Task: estimate the r2SCAN result for YSc6Mg (space group P-6m2).
Answer: absorption of a small sphere in water (400 to 700 nm) 20 μm²/μm³ and absorption of a small sphere in water (700 to 1350 nm) 5.8 μm²/μm³

Q: What does r2SCAN give for ZnZr4Sb (space group P4/mcc, no. 124)?
A: The absorption of a small sphere in water (400 to 700 nm) is 17 μm²/μm³ and the absorption of a small sphere in water (700 to 1350 nm) is 5.5 μm²/μm³.

Task: estimate the r2SCAN result for AuPt2Ba4 (space group I-42d, no. 122).
Answer: absorption of a small sphere in water (400 to 700 nm) 25 μm²/μm³ and absorption of a small sphere in water (700 to 1350 nm) 7.5 μm²/μm³

Task: estimate the r2SCAN result for RhNiMo (space group Imm2, no. 44).
Answer: absorption of a small sphere in water (400 to 700 nm) 7.2 μm²/μm³ and absorption of a small sphere in water (700 to 1350 nm) 2.8 μm²/μm³

Task: estimate the r2SCAN result for Sr3Pt2P4 (space group C2/m).
Answer: absorption of a small sphere in water (400 to 700 nm) 12 μm²/μm³ and absorption of a small sphere in water (700 to 1350 nm) 7.7 μm²/μm³

Q: What does r2SCAN give for AuCu3-type Pt3Lu?
A: The absorption of a small sphere in water (400 to 700 nm) is 7.7 μm²/μm³ and the absorption of a small sphere in water (700 to 1350 nm) is 5.6 μm²/μm³.

Q: What does r2SCAN give for Pd3Hf2Sc (space group Imma, no. 74)?
A: The absorption of a small sphere in water (400 to 700 nm) is 28 μm²/μm³ and the absorption of a small sphere in water (700 to 1350 nm) is 6.4 μm²/μm³.

Q: What does r2SCAN give for Sn7Ni5 (space group I4mm, no. 107)?
A: The absorption of a small sphere in water (400 to 700 nm) is 13 μm²/μm³ and the absorption of a small sphere in water (700 to 1350 nm) is 5.0 μm²/μm³.

Task: estimate the r2SCAN result for Ta2VW3 (space group P4/mmm).
Answer: absorption of a small sphere in water (400 to 700 nm) 12 μm²/μm³ and absorption of a small sphere in water (700 to 1350 nm) 4.8 μm²/μm³

Task: estimate the r2SCAN result for CuPtPdLa2 (space group P2_1/m, no. 11).
Answer: absorption of a small sphere in water (400 to 700 nm) 17 μm²/μm³ and absorption of a small sphere in water (700 to 1350 nm) 6.7 μm²/μm³

Task: estimate the r2SCAN result for Y3Ru2Rh (space group P4/mmm).
Answer: absorption of a small sphere in water (400 to 700 nm) 20 μm²/μm³ and absorption of a small sphere in water (700 to 1350 nm) 7.9 μm²/μm³

Task: estimate the r2SCAN result for Rh12LaB6 (space group R-3m, no. 166).
Answer: absorption of a small sphere in water (400 to 700 nm) 13 μm²/μm³ and absorption of a small sphere in water (700 to 1350 nm) 4.4 μm²/μm³

Q: What does r2SCAN give for ordered Ta0.5Nb0.5Ni2Ir (space group Amm2, no. 38)?
A: The absorption of a small sphere in water (400 to 700 nm) is 7.6 μm²/μm³ and the absorption of a small sphere in water (700 to 1350 nm) is 2.7 μm²/μm³.

Q: What does r2SCAN give for Ga3Pt4Y2Ge (space group P-4m2, no. 115)?
A: The absorption of a small sphere in water (400 to 700 nm) is 22 μm²/μm³ and the absorption of a small sphere in water (700 to 1350 nm) is 5.2 μm²/μm³.

Task: estimate the r2SCAN result for Cu2IrMg8 (space group C2/m, no. 12).
Answer: absorption of a small sphere in water (400 to 700 nm) 16 μm²/μm³ and absorption of a small sphere in water (700 to 1350 nm) 3.3 μm²/μm³

Task: estimate the r2SCAN result for PtIrYGe2 (space group P4/nmm, no. 129).
Answer: absorption of a small sphere in water (400 to 700 nm) 17 μm²/μm³ and absorption of a small sphere in water (700 to 1350 nm) 5.9 μm²/μm³

Q: What does r2SCAN give for PdMg11Sr (space group C2/m, no. 12)?
A: The absorption of a small sphere in water (400 to 700 nm) is 14 μm²/μm³ and the absorption of a small sphere in water (700 to 1350 nm) is 2.7 μm²/μm³.

Q: What does r2SCAN give for Zn2AgMg (space group P4mm, no. 99)?
A: The absorption of a small sphere in water (400 to 700 nm) is 6.8 μm²/μm³ and the absorption of a small sphere in water (700 to 1350 nm) is 2.6 μm²/μm³.

Task: estimate the r2SCAN result for BaSrPd2P2 (space group P-3m1).
Answer: absorption of a small sphere in water (400 to 700 nm) 34 μm²/μm³ and absorption of a small sphere in water (700 to 1350 nm) 5.3 μm²/μm³

Task: estimate the r2SCAN result for Cu2Ag3 (space group C2/m).
Answer: absorption of a small sphere in water (400 to 700 nm) 34 μm²/μm³ and absorption of a small sphere in water (700 to 1350 nm) 0.78 μm²/μm³

Q: What does r2SCAN give for RhHoSi (space group Pnma, no. 62)?
A: The absorption of a small sphere in water (400 to 700 nm) is 15 μm²/μm³ and the absorption of a small sphere in water (700 to 1350 nm) is 6.5 μm²/μm³.

Task: estimate the r2SCAN result for Zn6Y5Ca (space group Cmmm, no. 65).
Answer: absorption of a small sphere in water (400 to 700 nm) 17 μm²/μm³ and absorption of a small sphere in water (700 to 1350 nm) 8.3 μm²/μm³

Q: What does r2SCAN give for Ga2ZnIrBa (space group P4/mmm, no. 123)?
A: The absorption of a small sphere in water (400 to 700 nm) is 9.5 μm²/μm³ and the absorption of a small sphere in water (700 to 1350 nm) is 3.6 μm²/μm³.

Q: What does r2SCAN give for Cu2La3S6 (space group I4/mmm, no. 139)?
A: The absorption of a small sphere in water (400 to 700 nm) is 4.7 μm²/μm³ and the absorption of a small sphere in water (700 to 1350 nm) is 9.0 μm²/μm³.